1. SiO₂ on the {0001} faces of 4H-SiC, added F atom (bonded to 2 Si at 1.69 to 1.84 Å with an angle of 167°; 1.0 Å into the amorphous SiO2 from the interface at the Si face (0001) of 4H-SiC) at an O vacancy with added F (charge +1; 0.9 Å into the amorphous SiO2 from the interface at the Si face (0001) of 4H-SiC) in a stack: hybrid DFT (HSE06) (remark: one small model of the interface) intrinsic-atomic-orbital (IAO) charge of F (ground state) -0.45 e
2. Si(001)–Si₄O₅N₂ interface, added F atom (bonded to 1 Si at 1.58 Å; 3.9 Å into the amorphous Si4O5N2 from the interface) at an O vacancy with added F (charge -1; 2.1 Å into the amorphous Si4O5N2 from the interface) in a stack: hybrid DFT (HSE06) (remark: one small model of the interface) intrinsic-atomic-orbital (IAO) charge of F (ground state) -0.55 e
3. Ge(001)–HfO₂ interface, added F atom (bonded to 1 Ge at 1.78 Å; 0.9 Å into the amorphous HfO2 from the interface) at a Ge dangling bond (backed by three Ge) with added F (charge 0; 0.1 Å into the amorphous HfO2 from the interface) in a stack: hybrid DFT (HSE06) (remark: one small model of the interface; includes a wider rearrangement of the stack; atoms move off their sites) intrinsic-atomic-orbital (IAO) charge of F (ground state) -0.54 e
4. SiO2 on the polar faces of GaN, added F atom (bonded to 2 Ga at 2.08 to 2.13 Å with an angle of 114°; 1.4 Å into the GaN from the interface at the Ga face (0001) of GaN) at an N vacancy with added F (charge +2; 1.4 Å into the GaN from the interface at the Ga face (0001) of GaN) in a stack: hybrid DFT (HSE06) (remark: one small model of the interface) intrinsic-atomic-orbital (IAO) charge of F (ground state) -0.46 e